Calculated properties

crystal, system, functional, remark, "segregation energy of barium relative to its mid-film position, negative means favorable [eV per Ba]"
a free-standing (001) film of 6 cation layers cut from monoclinic (P21/c) ZrO2, "2×1 cell, bare, doped with 1 Ba for Zr and 1 O vacancy per 54 Å² cell, dopants in the outermost cation layer", LDA on r²SCAN+rVV10 geometries, the same calculation in r2SCAN+rVV10 missed its lab check; the doped film is only metastable with the dopants in the middle, -2.784